PBEsol on HSE06 geometries predicts that a pair made of the hydrogen interstitial and a lithium substitutional on aluminum in wurtzite aluminium nitride (charge +1, spin 1, about Cs symmetry, nucleus: Al with 4 N at 1.86 to 1.94 Å and 1 Li at 2.54 Å, 1.94 Å from the atom with the most spin, mean of 2 alike) (remark: the ground state is unsure; the isotropic part lacks core polarization) has an isotropic hyperfine parameter a for ²⁷Al of -9.47 MHz and a ²⁷Al anisotropic hyperfine constant b (A∥ = a + 2b) of 0.65 MHz.
r2SCAN on HSE06 geometries gives a pair made of the hydrogen interstitial and a hafnium substitutional on aluminum in θ-aluminium oxide [C2/m] (charge -1, spin 1/2, on the Al site with 6 O at a mean 1.93 Å, about Cs symmetry, nucleus: Al with 4 O at 1.77 to 1.86 Å, 2.88 Å from the atom with the most spin) (remark: the isotropic part lacks core polarization) an isotropic hyperfine parameter a for ²⁷Al of 207 MHz and a ²⁷Al anisotropic hyperfine constant b (A∥ = a + 2b) of 16.7 MHz.
DD-PBE0 on HSE06 geometries predicts that a pair made of a monovacancy and substitutional aluminum in C (carbon) [Fd-3m] (charge -2, spin 1/2, about C2h symmetry, nucleus: Al with 6 C at 2.00 to 2.02 Å, part of the defect, 2.02 Å from the atom with the most spin) (remark: the isotropic part lacks core polarization) has an isotropic hyperfine parameter a for ²⁷Al of -64.5 MHz and a ²⁷Al anisotropic hyperfine constant b (A∥ = a + 2b) of 1.51 MHz.
r2SCAN on HSE06 geometries predicts that a pair made of the hydrogen interstitial and an aluminum substitutional on silicon in HfSiO4 (hafnium(IV) silicate) [I41/amd] (charge -1, spin 1/2, about C1 symmetry, nucleus: Al with 4 O at 1.73 to 1.75 Å and 1 H at 1.93 Å, part of the defect, 1.93 Å from the atom with the most spin) (remark: this charge is never the stable one; the isotropic part lacks core polarization) has an isotropic hyperfine parameter a for ²⁷Al of -25.4 MHz and a ²⁷Al anisotropic hyperfine constant b (A∥ = a + 2b) of 2.21 MHz.
DD-PBE0 on HSE06 geometries predicts that a pair made of the hydrogen interstitial and an aluminum substitutional on yttrium in cubic yttrium(III) oxide (charge +2, spin 1/2, on the Y site with 6 O at a mean 2.28 Å, about C1 symmetry, nucleus: Al with 4 O at 1.80 to 1.82 Å, part of the defect, 3.09 Å from the atom with the most spin) (remark: the isotropic part lacks core polarization) has an isotropic hyperfine parameter a for ²⁷Al of -3.98 MHz and a ²⁷Al anisotropic hyperfine constant b (A∥ = a + 2b) of 0.41 MHz.